- wurtzite GaN in #186, interstitial Ti atom (Ti(i)), charge +2, spin 1, about C3v symmetry, nucleus: Ga with 4 N at 1.90 to 2.03 Å and 1 Ti at 2.65 Å, 2.65 Å from the atom with the most spin, mean of 3 alike: PBEsol on HSE06 geometries (remark: the sign means little, as η is near 1) quadrupole coupling eQVzz/h of ⁶⁹Ga 27.7 MHz